gaseous SiMe3(acac), name: (acetylacetonato)trimethylsilane by ωB97M-V//ωB97X-D3(BJ) → weight of C-centered 2p orbitals in the relaxed anion's excess-electron orbital 66 %, weight of O-centered 2p orbitals in the relaxed anion's excess-electron orbital 20 %, weight of H-centered 1s orbitals in the relaxed anion's excess-electron orbital 9 %, portion of the geometry-optimised anion's extra-electron orbital falling outside the shells occupied in the free atoms 5 %, √⟨r²⟩ of the excess-electron orbital at the anion's equilibrium structure 2.0 Å
gaseous Ir(SiH3)(CO)3, name: tricarbonyl(silyl)iridium by ωB97M-V//ωB97X-D3(BJ) → weight of C-centered 2p orbitals in the relaxed anion's excess-electron orbital 32 %, weight of Si-centered 3p orbitals in the relaxed anion's excess-electron orbital 17 %, weight of O-centered 2p orbitals in the relaxed anion's excess-electron orbital 15 %, weight of Ir-centered 5d orbitals in the relaxed anion's excess-electron orbital 15 %, weight of Ir-centered 6s orbitals in the relaxed anion's excess-electron orbital 6 %, weight of Si-centered 3s orbitals in the relaxed anion's excess-electron orbital 5 %